Simulation summary

Q: What does DFT-PBEsol give for the Nb-Zn-Al compound Nb₂ZnAl₃ (R3̄m)?
A: The single-crystal elastic constant C33 is 321.1 GPa, the single-crystal elastic constant C44 is 111.6 GPa, the VRH Poisson's ratio is 0.206, the aggregate compressional wave velocity V_P is 7.062 km s⁻¹, the polycrystalline transverse sound velocity is 4.297 km s⁻¹ and the elastic Debye temperature θ_D is 570.3 K.

Q: What does N12 give for HfZrAg (P4/nmm)?
A: The single-crystal elastic constant C33 is 139.7 GPa, the single-crystal elastic constant C44 is 67.42 GPa, the VRH Poisson's ratio is 0.321, the aggregate compressional wave velocity V_P is 4.119 km s⁻¹, the polycrystalline transverse sound velocity is 2.115 km s⁻¹ and the elastic Debye temperature θ_D is 257.8 K.

Q: What does hybrid DFT (HSE06) give for Ti₄Si₂CN (P3̄m1)?
A: The single-crystal elastic constant C33 is 390.0 GPa, the single-crystal elastic constant C44 is 162.9 GPa, the VRH Poisson's ratio is 0.212, the aggregate compressional wave velocity V_P is 9.063 km s⁻¹, the polycrystalline transverse sound velocity is 5.480 km s⁻¹ and the elastic Debye temperature θ_D is 780.0 K.

Q: What does DFT-PBEsol give for the Ru-Ga compound Ru₈Ga (I4/mmm)?
A: The single-crystal elastic constant C33 is 482.0 GPa, the single-crystal elastic constant C44 is 195.2 GPa, the VRH Poisson's ratio is 0.273, the aggregate compressional wave velocity V_P is 6.505 km s⁻¹, the polycrystalline transverse sound velocity is 3.635 km s⁻¹ and the elastic Debye temperature θ_D is 506.0 K.